When vacancy-mediated migration of hafnium in Al2Pt [Fm-3m] (occupying the Al lattice site, associated with a missing Al atom) is calculated with RPBE on r2SCAN geometries (remark: the same calculation in r2SCAN missed its lab check), the activation energy of diffusion at a fixed vacancy concentration is 0.78 eV. We ran DFT (r2SCAN) on vacancy-mediated migration of iron in TiB2 [P6/mmm] (occupying the Ti lattice site, associated with a missing Ti atom) (remark: this method missed its lab check; may not be converged with the cell's size) and found that its activation energy of diffusion at a fixed vacancy concentration is 5.22 eV. When vacancy-mediated migration of copper in AlSc [Pm-3m] (occupying the Al lattice site, associated with a missing Al atom) is calculated with PBEsol on r2SCAN geometries (remark: the same calculation in r2SCAN missed its lab check; the whole cell distorts, so it may depend on the cell's size), the activation energy of diffusion at a fixed vacancy concentration is 2.64 eV. When Fe migration by the vacancy mechanism in MoC [P-6m2] (on Mo's site, paired with a vacancy of Mo) is calculated with optB86b-vdW on r2SCAN geometries (remark: the same calculation in r2SCAN missed its lab check), the activation energy of diffusion at a fixed vacancy concentration is 2.98 eV. When vacancy-mediated migration of manganese in Nb2N [P-31m] (occupying the Nb lattice site, associated with a missing Nb atom) is calculated with RPBE on r2SCAN geometries (remark: the same calculation in r2SCAN missed its lab check), the activation energy of diffusion at a fixed vacancy concentration is 2.44 eV. We ran DFT (r2SCAN) on Ta migration by the vacancy mechanism in ZrC [Fm-3m] (on Zr's site, paired with a vacancy of Zr) (remark: this method missed its lab check; a lower path may be missing) and found that its activation energy of diffusion at a fixed vacancy concentration is 5.38 eV. When Re migration by the vacancy mechanism in TaB2 [P6/mmm] (on Ta's site, paired with a vacancy of Ta) is calculated with optB86b-vdW on r2SCAN geometries (remark: the same calculation in r2SCAN missed its lab check), the activation energy of diffusion at a fixed vacancy concentration is 4.82 eV. We ran PBEsol on r2SCAN geometries on vacancy-mediated migration of palladium in TiC [Fm-3m] (occupying the C lattice site, associated with a missing C atom) (remark: the same calculation in r2SCAN missed its lab check) and found that its activation energy of diffusion at a fixed vacancy concentration is 2.49 eV. We ran PBEsol on r2SCAN geometries on vacancy-mediated migration of iridium in TiSi2 [Fddd] (initial configuration Ir on Si site plus V(Si), ground-state pair has Ir shifted to the Ti site, cell axes ordered a < b < c) (remark: the same calculation in r2SCAN missed its lab check) and found that its activation energy of diffusion at a fixed vacancy concentration is 0.16 eV. We ran optB86b-vdW on r2SCAN geometries on vacancy-mediated migration of lanthanum in HfB2 [P6/mmm] (occupying the Hf lattice site, associated with a missing Hf atom) (remark: the same calculation in r2SCAN missed its lab check; may not be converged with the cell's size) and found that its activation energy of diffusion at a fixed vacancy concentration is 6.24 eV. We ran RPBE on r2SCAN geometries on Ta migration by the vacancy mechanism in Ni2Si [Pnma] (on Ni's site, paired with a vacancy of Ni, axes b < a < c) (remark: the same calculation in r2SCAN missed its lab check) and found that its activation energy of diffusion at a fixed vacancy concentration is 1.35 eV. When vacancy-mediated migration of palladium in WC [P-6m2] (occupying the C lattice site, associated with a missing C atom) is calculated with DFT (r2SCAN) (remark: this method missed its lab check; an upper bound), the activation energy of diffusion at a fixed vacancy concentration is 3.13 eV. We ran PBEsol on r2SCAN geometries on vacancy-mediated migration of magnesium in Al3Ru2 [I4/mmm] (occupying the Al lattice site, associated with a missing Al atom) (remark: the same calculation in r2SCAN missed its lab check; an upper bound) and found that its activation energy of diffusion at a fixed vacancy concentration is 0.90 eV. We ran DFT (r2SCAN) on vacancy-mediated migration of chromium in RuSi [Pm-3m] (occupying the Ru lattice site, associated with a missing Ru atom) (remark: this method missed its lab check; may not be converged with the cell's size; an upper bound; sensitive to the numerical settings) and found that its activation energy of diffusion at a fixed vacancy concentration is 3.89 eV. We ran DFT (r2SCAN) on vacancy-mediated migration of calcium in NbN [P-6m2] (occupying the Nb lattice site, associated with a missing Nb atom) (remark: this method missed its lab check; a structure wasn't relaxed in its final electronic state) and found that its activation energy of diffusion at a fixed vacancy concentration is 2.35 eV. When vacancy-mediated migration of gold in AlMo3 [Pm-3n] (occupying the Mo lattice site, associated with a missing Mo atom) is calculated with RPBE on r2SCAN geometries (remark: the same calculation in r2SCAN missed its lab check; an upper bound), the activation energy of diffusion at a fixed vacancy concentration is 2.08 eV. We ran PBEsol on r2SCAN geometries on vacancy-mediated migration of scandium in MoP [P-6m2] (occupying the Mo lattice site, associated with a missing Mo atom) (remark: the same calculation in r2SCAN missed its lab check; a structure wasn't relaxed in its final electronic state) and found that its activation energy of diffusion at a fixed vacancy concentration is 4.05 eV. When Sn migration by the vacancy mechanism in RhSi [Pnma] (on Si's site, paired with a vacancy of Si, axes b < a < c) is calculated with DFT (r2SCAN) (remark: this method missed its lab check), the activation energy of diffusion at a fixed vacancy concentration is 1.08 eV. When vacancy-mediated migration of zirconium in MoN [Pnma] (Mo-site substitution plus Mo vacancy, b < c < a cell convention) is calculated with optB86b-vdW on r2SCAN geometries (remark: the same calculation in r2SCAN missed its lab check; the perfect host can distort, which makes this less sure; a structure wasn't relaxed in its final electronic state), the activation energy of diffusion at a fixed vacancy concentration is 2.84 eV. We ran optB86b-vdW on r2SCAN geometries on vacancy-mediated migration of iridium in Ta2C [P-3m1] (occupying the Ta lattice site, associated with a missing Ta atom) (remark: the same calculation in r2SCAN missed its lab check) and found that its activation energy of diffusion at a fixed vacancy concentration is 1.92 eV. We ran DFT (r2SCAN) on vacancy-mediated migration of molybdenum in NbSi2 [P6_222] (occupying the Nb lattice site, associated with a missing Nb atom) (remark: this method missed its lab check; an upper bound) and found that its activation energy of diffusion at a fixed vacancy concentration is 4.98 eV. We ran PBEsol on r2SCAN geometries on vacancy-mediated migration of indium in Ti2N [P4_2/mnm] (occupying the Ti lattice site, associated with a missing Ti atom) (remark: the same calculation in r2SCAN missed its lab check) and found that its activation energy of diffusion at a fixed vacancy concentration is 1.35 eV. We ran DFT (r2SCAN) on vacancy-mediated migration of sodium in HfC [Fm-3m] (occupying the Hf lattice site, associated with a missing Hf atom) (remark: this method missed its lab check; a lower path may be missing) and found that its activation energy of diffusion at a fixed vacancy concentration is 2.79 eV. When vacancy-mediated migration of niobium in TiSi [Pnma] (Ti-site substitution plus Ti vacancy, b < c < a cell convention) is calculated with DFT (r2SCAN) (remark: this method missed its lab check), the activation energy of diffusion at a fixed vacancy concentration is 3.80 eV.